DFT results

According to DFT (r2SCAN), ZrPd2Si3 [I4/mmm] (on the lattice of ZrNi2Si3) has an average nearest-neighbor distance ⟨d_NN⟩ of 2.328 Å and an average distance from the Pd site to its first coordination shell of 2.272 Å.
At the hybrid DFT (HSE06) level, CdIn2O4 [R3m] (on the lattice of CdGa2O4) shows an average nearest-neighbor distance ⟨d_NN⟩ of 2.024 Å and an average distance from the In site to its first coordination shell of 2.056 Å.
At the DFT (r2SCAN) level, InGa3P2Sb2 [Cmm2] (in the InAl3P2Sb2 lattice) shows an average nearest-neighbor distance ⟨d_NN⟩ of 2.504 Å and an average nearest-neighbor distance at the 4-coordinate Ga site of 2.536 Å.
According to DFT (PBEsol), Co2P2O7 [C2/m] (120° spiral spin structure) has an average nearest-neighbor distance ⟨d_NN⟩ of 1.622 Å.
At the r²SCAN+D3(BJ) level, WMoAs2Br2 [P3m1] ((0001) plane strained biaxially by +2%, remaining dimensions unchanged) shows an average nearest-neighbor distance ⟨d_NN⟩ of 2.578 Å, a shortest Mo nearest-neighbour distance of 2.569 Å and a d_max from Mo to its first coordination shell of 2.596 Å.
At the DFT (PBEsol) level, CrS [P63/mmc] (in the CrSe lattice) shows an average nearest-neighbor distance ⟨d_NN⟩ of 2.575 Å and an average nearest-neighbor distance at the 6-coordinate S site of 2.575 Å.
At the DFT (r2SCAN) level, a 2D sheet of WReO6 shows an average nearest-neighbor distance ⟨d_NN⟩ of 1.806 Å, a vertical height h between the lowest and highest atoms of 6.295 Å, a lattice constant a of 3.738 Å, a unit cell dimension b of 3.766 Å and an average nearest-neighbor distance at the 5-coordinate Re site of 1.866 Å.
At the rev-vdW-DF2 level, SnSbTe3 [R-3] (in the SnBiTe3 lattice) shows an average nearest-neighbor distance ⟨d_NN⟩ of 2.870 Å and an average nearest-neighbor distance at the 6-coordinate Sb site of 3.155 Å.
According to DFT (r2SCAN), WFeB2 [Pnma] (+2% [001] uniaxial strain, lateral dimensions fixed) has an average nearest-neighbor distance ⟨d_NN⟩ of 1.984 Å, a shortest Fe nearest-neighbour distance of 2.028 Å and a d_max from Fe to its first coordination shell of 2.088 Å.
At the DFT (r2SCAN) level, TiSnPt2S8 [C2/m] (+1.6% uniaxial strain along [001], other dimensions held) shows an average nearest-neighbor distance ⟨d_NN⟩ of 2.419 Å, a shortest Pt nearest-neighbour distance of 2.391 Å and a d_max from Pt to its first coordination shell of 2.412 Å.
At the DFT (PBEsol) level, Hf4CrC2N3 [I4mm] (in the Ti4CrC2N3 lattice) shows an average nearest-neighbor distance ⟨d_NN⟩ of 2.043 Å and an average nearest-neighbor distance at the 6-coordinate Hf site of 2.105 Å.
According to hybrid DFT (HSE06), SiO2 [Cc] (applied [010]–[001] shear of +4.5%) has an average nearest-neighbor distance ⟨d_NN⟩ of 1.606 Å, a shortest Si nearest-neighbour distance of 1.603 Å and a d_max from Si to its first coordination shell of 1.613 Å.
At the DFT (r2SCAN) level, AgSnGe2Te4 [P2/m] (+1.5% uniaxial strain along [010], other dimensions held) shows an average nearest-neighbor distance ⟨d_NN⟩ of 2.980 Å, a shortest Te nearest-neighbour distance of 2.944 Å and a d_max from Te to its first coordination shell of 3.094 Å.
At the DFT (r2SCAN) level, FeInO4 [P21/c] (on the lattice of RuInO4) shows an average nearest-neighbor distance ⟨d_NN⟩ of 1.913 Å and an average nearest-neighbor distance at the 6-coordinate Fe site of 1.917 Å.
At the DFT (r2SCAN) level, Ru5Pt4 [I4/mmm] (+3% [110] uniaxial strain, lateral dimensions fixed) shows an average nearest-neighbor distance ⟨d_NN⟩ of 2.672 Å, a shortest Pt nearest-neighbour distance of 2.684 Å and a d_max from Pt to its first coordination shell of 2.923 Å.
According to DFT (r2SCAN), TaPt6Sn [P4/mmm] ((001) plane strained biaxially by -4.5%, remaining dimensions unchanged) has an average nearest-neighbor distance ⟨d_NN⟩ of 2.696 Å, a shortest Sn nearest-neighbour distance of 2.696 Å and a d_max from Sn to its first coordination shell of 2.827 Å.
At the DFT (r2SCAN) level, YZnAl4 [F-43m] (in the YMgAl4 lattice) shows an average nearest-neighbor distance ⟨d_NN⟩ of 2.896 Å and an average nearest-neighbor distance at the 16-coordinate Zn site of 3.248 Å.
At the DFT (r2SCAN) level, Re3VS4Te4 [R3m] (in the Re3SnS4Te4 lattice) shows an average nearest-neighbor distance ⟨d_NN⟩ of 2.467 Å and an average nearest-neighbor distance at the 6-coordinate V site of 2.507 Å.
According to DFT (r2SCAN), Nb5Sb [Cmmm] (on the lattice of Nb5Bi) has an average nearest-neighbor distance ⟨d_NN⟩ of 2.882 Å and an average nearest-neighbor distance at the 14-coordinate Sb site of 3.113 Å.
According to hybrid DFT (HSE06), ordered Hg0.75Mg0.25S [Amm2] (applied [001]–[010] shear of +3.6%) has an average nearest-neighbor distance ⟨d_NN⟩ of 2.513 Å, a shortest Hg nearest-neighbour distance of 2.550 Å and a d_max from Hg to its first coordination shell of 2.573 Å.
At the DFT (r2SCAN) level, Co2IrAl4 [R-3m] (in the Co2NiAl4 lattice) shows an average nearest-neighbor distance ⟨d_NN⟩ of 2.383 Å and an average nearest-neighbor distance at the 14-coordinate Ir site of 2.628 Å.
According to DFT (PBEsol), FeRh2In [P4/mmm] (up-up-down spin configuration) has an average nearest-neighbor distance ⟨d_NN⟩ of 2.672 Å.
According to DFT (r2SCAN), Cu4Al2InBS8 [C2] ((001) plane strained biaxially by +1%, remaining dimensions unchanged) has an average nearest-neighbor distance ⟨d_NN⟩ of 2.194 Å, a shortest Cu nearest-neighbour distance of 2.279 Å and a d_max from Cu to its first coordination shell of 2.427 Å.
At the DFT (r2SCAN) level, BaTl2O4 [Cmcm] (+1.5% [001] uniaxial strain, lateral dimensions fixed) shows an average nearest-neighbor distance ⟨d_NN⟩ of 2.290 Å, a shortest Ba nearest-neighbour distance of 2.645 Å and a d_max from Ba to its first coordination shell of 3.032 Å.
At the DFT (PBEsol) level, Pd2AgGe [P4/mmm] (on the lattice of Pd2AgSn) shows an average nearest-neighbor distance ⟨d_NN⟩ of 2.809 Å and an average nearest-neighbor distance at the 12-coordinate Ge site of 2.854 Å.
At the DFT (r2SCAN) level, δ′-NbN (applied [0001]–[1-100] shear of +1.12%) shows an average nearest-neighbor distance ⟨d_NN⟩ of 2.200 Å, a shortest N nearest-neighbour distance of 2.199 Å and a d_max from N to its first coordination shell of 2.223 Å.
According to DFT (r2SCAN), Cd4Bi2O [I4/mmm] (in the Ca4Bi2O lattice) has an average nearest-neighbor distance ⟨d_NN⟩ of 2.689 Å and an average distance from the Cd site to its first coordination shell of 2.444 Å.
At the DFT (r2SCAN) level, Mg3RuPd2Pb3 [P-62m] (in the Mg3RuPd2Sn3 lattice) shows an average nearest-neighbor distance ⟨d_NN⟩ of 2.782 Å and an average nearest-neighbor distance at the 4-coordinate Pb site of 2.728 Å.
According to DFT (r2SCAN), δ-Pd2Al3 [P-3m1] (+2.25% shear strain between [0001] and [11-20]) has an average nearest-neighbor distance ⟨d_NN⟩ of 2.529 Å, a shortest Pd nearest-neighbour distance of 2.521 Å and a d_max from Pd to its first coordination shell of 2.938 Å.
According to DFT (r2SCAN), BaSrScFeO6 [F-43m] (in the BaSrScTiO6 lattice) has an average nearest-neighbor distance ⟨d_NN⟩ of 2.118 Å and an average nearest-neighbor distance at the 6-coordinate Fe site of 1.901 Å.
At the DFT (r2SCAN) level, Mg6BiSbN [F-43m] (+3% biaxial strain in the (001) plane, other dimensions held) shows an average nearest-neighbor distance ⟨d_NN⟩ of 2.417 Å, a shortest Sb nearest-neighbour distance of 3.209 Å and a d_max from Sb to its first coordination shell of 3.255 Å.
According to DFT (PBEsol), MnB4 [Immm] (+2.4% biaxial strain in the (100) plane, other dimensions held) has an average nearest-neighbor distance ⟨d_NN⟩ of 1.813 Å, a shortest B nearest-neighbour distance of 1.743 Å and a d_max from B to its first coordination shell of 2.205 Å.